Calculated properties

At the LAK ΔSCF on r2SCAN geometries level, an added Al atom (bonded to 3 O at 1.84 to 1.90 Å and 1 Mo at 2.75 Å; 1.0 Å outside the electrode's outer plane) at Al on Mo's site (1.0 Å outside the electrode's outer plane) in a stack of Mo(110)/a-Al₂O₃/Mo(110) MIM structure with 6.2 added oxygen atoms per nm² (remark: atoms' shifts narrowly missed their lab check; one small model of the interface; the stack has a lower, rebuilt form; the oxide's binding energies are probably too high) shows an Al 2p BE (vs. EF, calibrated to one measured line) of 73.84 eV.